Calculated properties

rhombohedral Fe8LaNiY2 (R3m, #160) / MACE-MPA-0 (machine-learned potential) / formation energy: 0.0 eV per atom
monoclinic Al8Co2PtRh4Ru (P2/m, #10) / r2SCAN meta-GGA / formation energy: -1.0 eV per atom
rhombohedral Mo2NiRuSi2 (R3m, #160), neutral Si vacancy (V_Si) (10-fold site), 24-atom cell / HSE12s / density of states within about 0.4 eV of the Fermi level: 0.377 states/eV per atom / spin polarisation near the Fermi level: 58.65 % / net spin moment of the cell: 3.984 μB / largest spin moment on one atom: 1.144 μB
hexagonal GaPdSc (P-6m2, #187), neutral Pd vacancy (V_Pd), 36-atom cell, from the pure elements / HSE06 hybrid DFT (remark: doubtful: it includes the strain energy of another functional's geometry) / formation energy: 2.5 eV
cubic I6Rb2Re(111) surface (Fm-3m, #225), 13.0 Å film / HSE12 (remark: not the ground state) / calculated band gap: 2.6 eV
tetragonal CrPt (P4/mmm, #123), neutral Cr vacancy (V_Cr), 32-atom cell / r2SCAN meta-GGA (remark: not the ground state; doubtful) / density of states within about 0.4 eV of the Fermi level: 0.697 states/eV per atom / spin polarisation near the Fermi level: 25.87 % / net spin moment of the cell: 13.32 μB / largest spin moment on one atom: 3.075 μB
YSc4 (I4/mmm), (110) surface, 7.0 Å film / r2SCAN meta-GGA / work function: 2.9 eV
tetragonal BaIn3Pt(100) surface (P4/nmm, #129), 9.6 Å film / r2SCAN meta-GGA / surface energy: 0.7 J/m²
hexagonal HfSnZr(10-10) surface (P-62m, #189), 13.3 Å film / r2SCAN meta-GGA / mean distance to the nearest neighbour: 2.911 Å / distance between the film's outermost nuclei: 11.60 Å / shortest distance between two atoms: 2.811 Å
triclinic SScSe(100) surface (P-1, #2), 11.2 Å film / HISS (remark: doubtful: it includes the strain energy of another functional's geometry) / surface energy: 0.7 J/m²
ZrNbCoSi2 (I-4m2), Fe substituting for Co, 1 in 5 / r2SCAN meta-GGA / lattice constant a: 3.813 Å / lattice constant c: 10.99 Å / mean distance from the doped site to its 8 nearest neighbours: 2.603 Å / change in volume per atom: 0.387 %
orthorhombic FeSi2, substitutional S impurity at the Si site (S_Si) (site 2 of 2), 1 in 16 / DFT (PBEsol) / substitution energy: 1.7 eV